First-principles data

compound, system, theory, remark, result
amorphous ternary oxide containing indium and zinc in a mole ratio of 1 to 3, "O atom (neighbours Zn at 1.96 Å (which has 4 O), Zn at 1.98 Å (4 O), In at 2.06 Å (5 O), Zn at 2.34 Å (5 O)), pristine structure from quench run 4, 1 eV line broadening, absolute energy scale set by the measured peak of ZnO", r2SCAN with half a core hole, not checked against measurements; a learned potential made the glass, X-ray absorption cross-section σ at O K-edge peak 1 of 2 1.40 Mb; X-ray absorption cross-section σ at the 2nd of 2 O K-edge peaks 0.55 Mb
amorphous In-Ga-Zn oxide (In:Ga:Zn = 2:1:1), "O atom (neighbours Zn at 1.93 Å (which has 4 O), In at 2.09 Å (4 O), In at 2.29 Å (5 O), Zn at 2.42 Å (5 O); 2.71 Å from the defect) at an O vacancy (charge +2; the missing O was bonded to 2 In and 1 Ga; nearest metals In at 2.2 Å, Ga at 2.7 Å, Zn at 2.7 Å, In at 2.7 Å and Zn at 3.0 Å), 1 eV broadening, energy scale calibrated to ZnO's measured peak", r2SCAN with a full core hole, not checked against measurements; a learned potential made the glass, X-ray absorption cross-section σ at O K-edge peak 1 of 4 0.89 Mb; X-ray absorption cross-section σ at the 2nd of 4 O K-edge peaks 0.53 Mb; σ_abs at the 3rd of 4 O K-edge peaks 0.51 Mb; cross section at the 4th of 4 maxima in the O K-edge XANES 0.47 Mb
amorphous In-Ga oxide (In:Ga = 3:1), "O atom (neighbours In at 2.12 Å (which has 5 O), In at 2.17 Å (6 O), In at 2.17 Å (5 O)), defect-free, quenched sample 3, 1 eV broadening, energy scale calibrated to ZnO's measured peak", r2SCAN with a full core hole, not checked against measurements; a learned potential made the glass, X-ray absorption cross-section σ at O K-edge peak 1 of 3 1.32 Mb; X-ray absorption cross-section σ at the 2nd of 3 O K-edge peaks 0.69 Mb; σ_abs at the 3rd of 3 O K-edge peaks 0.62 Mb
amorphous InGaZnO₄ generated with a cooling rate of 3 K/ps, "O atom (neighbours In at 2.07 Å (which has 6 O), In at 2.10 Å (5 O), In at 2.18 Å (5 O)), pristine structure from quench run 2, 1 eV line broadening, absolute energy scale set by the measured peak of ZnO", r2SCAN with half a core hole, not checked against measurements; a learned potential made the glass, X-ray absorption cross-section σ at O K-edge peak 1 of 3 1.07 Mb; X-ray absorption cross-section σ at the 2nd of 3 O K-edge peaks 0.96 Mb; σ_abs at the 3rd of 3 O K-edge peaks 0.92 Mb
amorphous Ga2O3, "O atom (of a hydroxyl; neighbours Ga at 1.96 Å (which has 4 O), Ga at 2.15 Å (6 O), Ga at 2.25 Å (5 O); H at 0.979 Å; 0.98 Å from the defect) at interstitial H (charge +1; as a hydroxyl; nearest metals Ga at 2.5 Å, Ga at 2.7 Å, Ga at 2.8 Å, Ga at 2.8 Å and Ga at 2.8 Å), 1 eV broadening, energy scale calibrated to ZnO's measured peak", r2SCAN with a full core hole, not checked against measurements; a learned potential made the glass, X-ray absorption cross-section σ at O K-edge peak 1 of 3 1.75 Mb; X-ray absorption cross-section σ at the 2nd of 3 O K-edge peaks 0.92 Mb; σ_abs at the 3rd of 3 O K-edge peaks 0.41 Mb
amorphous In-Ga-Zn oxide (In:Ga:Zn = 1:1:4), "O atom (neighbours Ga at 1.87 Å (which has 5 O), Zn at 2.00 Å (4 O), Zn at 2.04 Å (5 O), In at 2.32 Å (6 O)), defect-free, quenched sample 1, 1 eV broadening, energy scale calibrated to ZnO's measured peak", r2SCAN with half a core hole, not checked against measurements; a learned potential made the glass, X-ray absorption cross-section σ at O K-edge peak 1 of 3 0.78 Mb; X-ray absorption cross-section σ at the 2nd of 3 O K-edge peaks 1.09 Mb; σ_abs at the 3rd of 3 O K-edge peaks 0.98 Mb
amorphous ternary oxide containing indium and zinc in a mole ratio of 1 to 1, "O atom (neighbours Zn at 1.91 Å (which has 4 O), Zn at 1.95 Å (4 O), In at 2.09 Å (6 O)), pristine structure from quench run 2, 1 eV line broadening, absolute energy scale set by the measured peak of ZnO", r2SCAN with half a core hole, not checked against measurements; a learned potential made the glass, X-ray absorption cross-section σ at O K-edge peak 1 of 4 0.91 Mb; X-ray absorption cross-section σ at the 2nd of 4 O K-edge peaks 0.81 Mb; σ_abs at the 3rd of 4 O K-edge peaks 0.66 Mb; cross section at the 4th of 4 maxima in the O K-edge XANES 0.51 Mb
amorphous In-Ga-Zn oxide (In:Ga:Zn = 2:1:2), "O atom (neighbours Ga at 1.88 Å (which has 5 O), Zn at 1.99 Å (4 O), In at 2.09 Å (5 O)), defect-free, quenched sample 1, 1 eV broadening, energy scale calibrated to ZnO's measured peak", r2SCAN with a full core hole, not checked against measurements; a learned potential made the glass, X-ray absorption cross-section σ at O K-edge peak 1 of 3 0.89 Mb; X-ray absorption cross-section σ at the 2nd of 3 O K-edge peaks 0.96 Mb; σ_abs at the 3rd of 3 O K-edge peaks 0.56 Mb
amorphous phase of In-Ga-Zn-O with 3:1:2 cation stoichiometry, "O atom (neighbours Ga at 1.87 Å (which has 4 O), In at 2.17 Å (5 O), In at 2.17 Å (5 O); 2.91 Å from the defect) at an O vacancy (charge +2; the missing O was bonded to 1 In, 1 Ga and 2 Zn; nearest metals Zn at 2.3 Å, In at 2.7 Å, Zn at 2.7 Å, Ga at 2.9 Å and Ga at 3.3 Å), 1 eV broadening, energies calibrated against the measured ZnO peak", r2SCAN with half a core hole, not checked against measurements; a learned potential made the glass, X-ray absorption cross-section σ at O K-edge peak 1 of 2 1.03 Mb; X-ray absorption cross-section σ at the 2nd of 2 O K-edge peaks 1.09 Mb
amorphous phase of In-Ga-Zn-O with 5:1:6 cation stoichiometry, "O atom (neighbours Zn at 1.93 Å (which has 5 O), In at 2.16 Å (6 O), In at 2.22 Å (6 O), In at 2.41 Å (6 O)), pristine structure from quench run 4, 1 eV line broadening, absolute energy scale set by the measured peak of ZnO", r2SCAN with a full core hole, not checked against measurements; a learned potential made the glass, X-ray absorption cross-section σ at O K-edge peak 1 of 2 1.12 Mb; X-ray absorption cross-section σ at the 2nd of 2 O K-edge peaks 0.90 Mb
amorphous In-Ga-Zn oxide (In:Ga:Zn = 5:1:3), "O atom (neighbours In at 2.06 Å (which has 6 O), In at 2.07 Å (6 O), In at 2.10 Å (5 O)), defect-free, quenched sample 4, 1 eV broadening, energy scale calibrated to ZnO's measured peak", r2SCAN with a full core hole, not checked against measurements; a learned potential made the glass, X-ray absorption cross-section σ at O K-edge peak 1 of 3 0.96 Mb; X-ray absorption cross-section σ at the 2nd of 3 O K-edge peaks 0.84 Mb; σ_abs at the 3rd of 3 O K-edge peaks 0.34 Mb
amorphous ternary oxide containing indium and gallium in a mole ratio of 1 to 1, "O atom (neighbours Ga at 1.88 Å (which has 5 O), Ga at 1.89 Å (4 O), In at 2.17 Å (5 O)), pristine structure from quench run 1, 1 eV line broadening, absolute energy scale set by the measured peak of ZnO", LAK with a full core hole on r2SCAN geometries, not checked against measurements; a learned potential made the glass, X-ray absorption cross-section σ at O K-edge peak 1 of 3 1.12 Mb; X-ray absorption cross-section σ at the 2nd of 3 O K-edge peaks 0.74 Mb; σ_abs at the 3rd of 3 O K-edge peaks 0.47 Mb
amorphous In-Ga-Zn oxide (In:Ga:Zn = 10:1:1), "O atom (neighbours In at 2.15 Å (which has 6 O), In at 2.22 Å (6 O), In at 2.26 Å (6 O), In at 2.34 Å (5 O); 3.87 Å from the defect) at an O vacancy (charge +2; the missing O was bonded to 3 In and 1 Zn; nearest metals In at 2.5 Å, In at 2.5 Å, In at 2.6 Å, Zn at 2.7 Å and In at 3.3 Å), 1 eV broadening, energy scale calibrated to ZnO's measured peak", r2SCAN with a full core hole, not checked against measurements; a learned potential made the glass, X-ray absorption cross-section σ at O K-edge peak 1 of 3 1.30 Mb; X-ray absorption cross-section σ at the 2nd of 3 O K-edge peaks 0.78 Mb; σ_abs at the 3rd of 3 O K-edge peaks 0.38 Mb
In₂O₃ (amorphous), "O atom (neighbours In at 2.07 Å (which has 5 O), In at 2.08 Å (6 O), In at 2.14 Å (6 O)), pristine structure from quench run 2, 1 eV line broadening, absolute energy scale set by the measured peak of ZnO", r2SCAN with a full core hole, not checked against measurements; a learned potential made the glass, X-ray absorption cross-section σ at O K-edge peak 1 of 2 0.81 Mb; X-ray absorption cross-section σ at the 2nd of 2 O K-edge peaks 0.95 Mb
amorphous phase of In-Ga-Zn-O with 4:1:1 cation stoichiometry, "O atom (neighbours In at 2.00 Å (which has 5 O), In at 2.06 Å (6 O), In at 2.19 Å (5 O)), pristine structure from quench run 3, 1 eV line broadening, absolute energy scale set by the measured peak of ZnO", r2SCAN with a full core hole, not checked against measurements; a learned potential made the glass, X-ray absorption cross-section σ at O K-edge peak 1 of 5 0.94 Mb; X-ray absorption cross-section σ at the 2nd of 5 O K-edge peaks 0.63 Mb; σ_abs at the 3rd of 5 O K-edge peaks 0.63 Mb; cross section at the 4th of 5 maxima in the O K-edge XANES 0.56 Mb; cross section at the 5th of 5 maxima in the O K-edge XANES 0.39 Mb
amorphous phase of In-Ga-Zn-O with 1:2:1 cation stoichiometry, "O atom (neighbours Ga at 1.85 Å (which has 4 O), Ga at 1.86 Å (5 O), In at 2.23 Å (6 O)), pristine structure from quench run 1, 1 eV line broadening, absolute energy scale set by the measured peak of ZnO", LAK with a full core hole on r2SCAN geometries, not checked against measurements; a learned potential made the glass, X-ray absorption cross-section σ at O K-edge peak 1 of 2 0.92 Mb; X-ray absorption cross-section σ at the 2nd of 2 O K-edge peaks 1.00 Mb
amorphous phase of In-Ga-Zn-O with 4:2:3 cation stoichiometry, "O atom (neighbours Zn at 1.91 Å (which has 4 O), Zn at 2.05 Å (5 O), In at 2.13 Å (6 O)), pristine structure from quench run 4, 1 eV line broadening, absolute energy scale set by the measured peak of ZnO", LAK with a full core hole on r2SCAN geometries, not checked against measurements; a learned potential made the glass, O K-edge peak absorption cross section (single peak) 1.01 Mb
amorphous phase of In-Ga-Zn-O with 1:3:2 cation stoichiometry, "O atom (of a hydroxyl; neighbours Ga at 1.97 Å (which has 4 O), Zn at 2.00 Å (4 O), Zn at 2.08 Å (4 O); H at 1.013 Å; 1.01 Å from the defect) at interstitial H (charge +1; as a hydroxyl; nearest metals Ga at 2.5 Å, Zn at 2.6 Å, Zn at 2.6 Å, Zn at 2.7 Å and Zn at 2.7 Å), 1 eV broadening, energies calibrated against the measured ZnO peak", r2SCAN with a full core hole, not checked against measurements; a learned potential made the glass, X-ray absorption cross-section σ at O K-edge peak 1 of 2 1.07 Mb; X-ray absorption cross-section σ at the 2nd of 2 O K-edge peaks 1.33 Mb